Computed values

Within RPBE, NiAl (nickel monoaluminide) (#221) (shear plane (110), shear direction [1-11], remaining stresses zero) (remark: the same calculation in r2SCAN missed its lab check) is found to have an ideal shear strength (first maximum of the true stress) of 8.10 GPa.
Within r2SCAN + Boltzmann transport with a constant mean free path, Heusler CuAuZn2 (#225) (r2SCAN-optimized geometry) (remark: this method missed its lab check; the lattice has imaginary phonons at 295 K in one or more functionals) is found to have an ordinary Hall effect (OHE) coefficient at 295 K (weak field, negative for electrons) of 0.498 ×10⁻¹⁰ m³/C.
Within ωB97M-V//ωB97X-D3(BJ), the gas-phase electron-impact dissociative ionization e + AsH2(SH) → AsH(SH)⁺ + H + 2e (remark: not checked against measurements) is found to have a thermochemical threshold at 0 K of 10.88 eV.
A free-standing 0.48 nm thick (100) film of W (wolfram) (#229) (thickness of 3 atomic planes) was studied in RPBE on rescaled r2SCAN geometries (remark: functionals differ widely on its moments), where its maximum atomic magnetic moment equals 0.60 μ_B, its lowest site magnetic moment (largest moment taken as positive) equals -0.08 μ_B and its net magnetic moment per 3-atom cell (sum of atomic moments) equals 1.12 μ_B.
MeSO3H adsorbed on Si0.5Ge0.5(100)-(2×1), with one H on each dimer atom (coverage 0.82 per nm², intact) was studied in ωB97M-V//r2SCAN+rVV10 (remark: not checked against measurements; one random arrangement of the alloy), where its adsorption energy (negative if bound) equals -0.50 eV.
Within PBEsol, h-BN-like AlN with 16.7% Gd substitution on the cation sublattice, layers constrained to be planar (epitaxially strained to the (0001) plane of the wurtzite phase at -1% biaxial strain, single Al40Gd8N48 SQS) (remark: the same calculation in HSE06 missed its lab check; 4f levels left out) is found to have a theoretical Eg (counting any defect levels) of 2.15 eV.
the H-MoSTe/MoSe2 heterobilayer with AbA BaB stacking (top layer Te-Mo-S from the bottom up) (atomic planes listed from the bottom, A/B/C for anions, layers strained to share one in-plane unit cell) was studied in optB86b-vdW (remark: not checked against measurements; sensitive to the choice of valence shells), where its perpendicular distance between facing atomic planes of neighbouring layers equals 3.316 Å.
The reaction Al-O + CH3OH → Al-OCH3 + H-O of one molecule with one Al-O bond in Al2O3 (amorphous) (for cleavage of one 2.08 Å bond selected for a low transition-state energy, where the attacked Al has 5 O neighbors and the departing O has 3 Al neighbors, with angles of 88° and 125° to the bond at that O) was studied in PBE0-D3(BJ) on r2SCAN+rVV10 geometries (remark: a learned potential made the glass; the attacked bond doesn't fully break; a higher saddle may lie on the way), where its theoretical zone-center band gap of the transition-state supercell equals 6.37 eV.